{"formula": "Ca2PN3", "sg": "Cmce", "xc": "r2SCAN", "net magnetic moment [μB/atom]": 0.00}
{"formula": "AcNaS2", "sg": "P2/m", "xc": "PBEsol", "density [g/cm³]": 4.89}
{"formula": "Si2CN4", "sg": "Aea2", "case": "compare: mixture", "xc": "RPBE", "volume in RPBE [Å³ per atom]": 13.79, "formation energy in RPBE [eV per atom]": -0.510}
{"formula": "Ac2O2Te", "sg": "I4/mmm", "case": "Sr-on-Ac substitution", "xc": "the study of a defect (r²SCAN, against HSE06's band edges, with one trapped carrier's self-interaction removed)", "defect's formation energy in mid-gap, under the growth that favours it [eV]": -0.61}